Computed values

At the HSE level, F on Se's site in Mg2HgCdSe4 (I-42m) shows a (-/+) thermodynamic transition level above the valence band edge of 1.72 eV and a (-/+) thermodynamic transition level below the conduction band edge of 0.26 eV.
At the r2SCAN with HSE06 band edges level, interstitial O in AgSnO(PO4) (C2/c) (remark: further charges may be stable) shows a (2-/-) thermodynamic transition level above the valence band edge of 2.15 eV and a (2-/-) thermodynamic transition level below the conduction band edge of 1.04 eV.
According to DD-RSH-CAM, a Cl-on-O substitution in lanthanum gold oxide (LaAuO) (P4/nmm, No. 129) (remark: The perfect crystal gains by a distortion that a defect or a carrier set off in another calculation, so it is probably unstable at 0 K, and these numbers are for the undistorted form) has a (0/+) thermodynamic transition level above the valence band edge of 0.36 eV and a (0/+) thermodynamic transition level below the conduction band edge of 0.00 eV.
According to DD-RSH-CAM, a Zn vacancy defect in zinc gallium aluminum selenide (Zn$_{3}$GaAlSe$_{6}$) (R3, No. 146) has a (2+/3+) thermodynamic transition level above the valence band edge of 0.09 eV, a (2+/3+) thermodynamic transition level below the conduction band edge of 3.03 eV, a (0/2+) thermodynamic transition level above the valence band edge of 0.39 eV, a (0/2+) thermodynamic transition level below the conduction band edge of 2.73 eV, a (-/0) thermodynamic transition level above the valence band edge of 1.25 eV and a (-/0) thermodynamic transition level below the conduction band edge of 1.87 eV.
According to HSE, Co on Ge's site in β-GeS2 (P21/c) (site 4e at 0.33 0.15 0.72) has a (0/+) thermodynamic transition level above the valence band edge of 0.04 eV, a (0/+) thermodynamic transition level below the conduction band edge of 3.43 eV, a (-/0) thermodynamic transition level above the valence band edge of 1.02 eV, a (-/0) thermodynamic transition level below the conduction band edge of 2.45 eV, a (2-/-) thermodynamic transition level above the valence band edge of 2.25 eV and a (2-/-) thermodynamic transition level below the conduction band edge of 1.22 eV.
At the r2SCAN+rVV10 with HSE06 band edges level, an In vacancy defect in chalcopyrite AlAs$_{2}$In (remark: further charges may be stable) shows a (2-/+) thermodynamic transition level above the valence band edge of 0.68 eV, a (2-/+) thermodynamic transition level below the conduction band edge of 0.96 eV, a (3-/2-) thermodynamic transition level above the valence band edge of 1.15 eV and a (3-/2-) thermodynamic transition level below the conduction band edge of 0.49 eV.
At the r2SCAN with HSE06 band edges level, a Li-on-Zn substitution in K$_{2}$Zn(H$_{2}$P$_{2}$O$_{7}$)$_{2}$·2H$_{2}$O (P$\bar{1}$, No. 2) shows a (-/0) thermodynamic transition level above the valence band edge of 2.23 eV and a (-/0) thermodynamic transition level below the conduction band edge of 4.91 eV.
According to r2SCAN with HSE06 band edges, Sm on Ba's site in dolomite-type BaTi(BO3)2 (R-3) (remark: further charges may be stable; The perfect crystal gains by a distortion that a defect or a carrier set off in another calculation, so it is probably unstable at 0 K, and these numbers are for the undistorted form; 4f levels left out) has a (0/+) thermodynamic transition level above the valence band edge of 3.28 eV and a (0/+) thermodynamic transition level below the conduction band edge of 0.96 eV.